Computed values

amorphous 1:4:1 indium-gallium-zinc oxide, O atom (bonded to 3 Ga; 3.71 Å from the defect) at an O vacancy holding one H (charge -1; as H on metal; the missing O was bonded to 1 In, 2 Ga and 1 Zn; nearest metals Zn at 2.1 Å, In at 2.2 Å, Ga at 2.2 Å, Ga at 2.8 Å and Zn at 3.1 Å)
functional: r²SCAN
remark: not checked against measurements; a learned potential made the glass; it may ionize in a larger cell; metals trap two of the electrons, and in HSE06 such forms are almost never as stable as charge +1; without the cell's charged background, about 0.2 eV higher per unit of positive charge; with the core hole its sign may differ
initial-state O 1s binding-energy shift (relative to its element's mean in the defect-free film): -0.15 eV
initial-state O 1s binding-energy shift (relative to the same atom without the defect): -0.49 eV

a-Ga-Zn-O (cation ratio Ga:Zn = 1:2), O atom (bonded to 1 Ga and 3 Zn; 2.99 Å from the defect) at an O vacancy (charge 0; the missing O was bonded to 1 Ga and 3 Zn; nearest metals Zn at 1.5 Å, Ga at 1.7 Å, Zn at 2.2 Å, Zn at 2.2 Å and Zn at 3.3 Å)
functional: r²SCAN
remark: not checked against measurements; a learned potential made the glass; with the core hole its sign may differ
initial-state O 1s binding-energy shift (relative to its element's mean in the defect-free film): 0.33 eV
initial-state O 1s binding-energy shift (relative to the same atom without the defect): 0.17 eV

amorphous 2:3:1 indium-gallium-zinc oxide, O atom (bonded to 1 In and 2 Ga; 2.87 Å from the defect) at an O vacancy holding two H (charge +2; as one H on metal and a hydroxyl; the missing O was bonded to 1 In, 2 Ga and 1 Zn; nearest metals Ga at 1.8 Å, Ga at 2.3 Å, In at 2.4 Å, Zn at 2.8 Å and Ga at 3.4 Å)
functional: r²SCAN
remark: not checked against measurements; a learned potential made the glass; without the cell's charged background, about 0.2 eV higher per unit of positive charge; with the core hole its sign may differ
initial-state O 1s binding-energy shift (relative to its element's mean in the defect-free film): 0.46 eV
initial-state O 1s binding-energy shift (relative to the same atom without the defect): 0.23 eV

a-InGaZnO4 model prepared by cooling at 3 K/ps, interstitial H (charge +1)
functional: r²SCAN
remark: not checked against measurements; a learned potential made the glass; without the cell's charged background, about 0.2 eV higher per unit of positive charge; with the core hole its sign may differ; some sites include a lasting rearrangement of the glass
initial-state O 1s binding-energy shift (averaged over the O other than a hydroxyl's within 4 Å of the defect, relative to the same atoms without it, mean over 33 sites): 0.07 eV
initial-state O 1s binding-energy shift (averaged over the O other than a hydroxyl's within 4 Å of the defect, relative to the same atoms without it, lowest of 33 sites): -0.07 eV
initial-state O 1s binding-energy shift (averaged over the O other than a hydroxyl's within 4 Å of the defect, relative to the same atoms without it, highest of 33 sites): 0.21 eV

a-In-Ga-O (cation ratio In:Ga = 1:2), O atom (bonded to 1 In and 2 Ga; 2.61 Å from the defect) at interstitial H (charge +1; as a hydroxyl; nearest metals Ga at 2.3 Å, In at 2.6 Å, In at 2.6 Å, Ga at 2.7 Å and Ga at 2.7 Å)
functional: r²SCAN
remark: not checked against measurements; a learned potential made the glass; without the cell's charged background, about 0.2 eV higher per unit of positive charge; with the core hole its sign may differ
initial-state O 1s binding-energy shift (relative to its element's mean in the defect-free film): -0.02 eV
initial-state O 1s binding-energy shift (relative to the same atom without the defect): 0.05 eV

amorphous In-Zn oxide (In:Zn = 2:1), O atom (bonded to 3 In; 3.99 Å from the defect) at an O vacancy holding one H (charge -1; as H on metal; the missing O was bonded to 3 In; nearest metals In at 1.8 Å, In at 2.1 Å, In at 2.7 Å, In at 3.5 Å and In at 3.6 Å)
functional: r²SCAN
remark: not checked against measurements; a learned potential made the glass; it may ionize in a larger cell; metals trap two of the electrons, and in HSE06 such forms are almost never as stable as charge +1; without the cell's charged background, about 0.2 eV higher per unit of positive charge; with the core hole its sign may differ
initial-state O 1s binding-energy shift (relative to its element's mean in the defect-free film): -0.21 eV
initial-state O 1s binding-energy shift (relative to the same atom without the defect): -0.04 eV

a-In-Zn-O (cation ratio In:Zn = 1:1), O atom (bonded to 1 In and 3 Zn; 3.23 Å from the defect) at an O vacancy with one H 4.6 Å away (charge -1; as H on metal; the missing O was bonded to 3 In and 1 Zn; the metals nearest to the vacant site are In at 1.7 Å, In at 2.3 Å, In at 2.5 Å, In at 2.5 Å and Zn at 3.5 Å)
functional: r²SCAN
remark: not checked against measurements; a learned potential made the glass; it may ionize in a larger cell; metals trap two of the electrons, and in HSE06 such forms are almost never as stable as charge +1; without the cell's charged background, about 0.2 eV higher per unit of positive charge; with the core hole its sign may differ
initial-state O 1s binding-energy shift (relative to its element's mean in the defect-free film): -0.23 eV
initial-state O 1s binding-energy shift (relative to the same atom without the defect): 0.10 eV

amorphous 1:3:6 indium-gallium-zinc oxide, O atom (bonded to 4 Zn; 2.93 Å from the defect) at an O vacancy with one H 2.9 Å away (charge -1; as H on metal; the missing O was bonded to 1 Ga and 2 Zn; the metals nearest to the vacant site are Ga at 1.5 Å, Zn at 1.7 Å, Zn at 1.8 Å, Zn at 2.7 Å and Ga at 3.3 Å)
functional: r²SCAN
remark: not checked against measurements; a learned potential made the glass; metals trap two of the electrons, and in HSE06 such forms are almost never as stable as charge +1; without the cell's charged background, about 0.2 eV higher per unit of positive charge; with the core hole its sign may differ
initial-state O 1s binding-energy shift (relative to its element's mean in the defect-free film): -0.21 eV
initial-state O 1s binding-energy shift (relative to the same atom without the defect): 0.21 eV

amorphous 1:1:4 indium-gallium-zinc oxide, O atom (bonded to 1 Ga and 3 Zn; 3.36 Å from the defect) at interstitial H (charge +1; as a hydroxyl; nearest metals Zn at 2.4 Å, Zn at 2.5 Å, Zn at 2.5 Å, Zn at 2.7 Å and In at 3.2 Å)
functional: r²SCAN
remark: not checked against measurements; a learned potential made the glass; without the cell's charged background, about 0.2 eV higher per unit of positive charge; with the core hole its sign may differ
initial-state O 1s binding-energy shift (relative to its element's mean in the defect-free film): 0.22 eV
initial-state O 1s binding-energy shift (relative to the same atom without the defect): 0.53 eV